Au5 Ca1 Ga1 Ge1 (Imm2) was studied in HSEsol, where its density of states within about 0.4 eV of the Fermi level equals 0.303 states/eV per atom.
Ag1 Al1 Ga1 Pd6 (Fmm2) was studied in DFT-PBEsol, where its volume equals 14.6 Å³ per atom.